Simulation summary

## ScAl (Pm-3m, #221), V impurity, rich limits set by the pure elements or spontaneous vacancies, ignoring other compounds
PBEsol on r2SCAN geometries results
remark: the same calculation in r2SCAN missed its lab check; this route is in doubt
equilibrium activation energy of diffusion by Sc vacancies, from its most stable site (Sc-rich): 4.25 eV
equilibrium activation energy of diffusion by Al vacancies, from its most stable site (Sc-rich): 3.39 eV
equilibrium activation energy of diffusion by Sc vacancies, from its most stable site (Al-rich): 1.75 eV
equilibrium activation energy of diffusion by Al vacancies, from its most stable site (Al-rich): 4.62 eV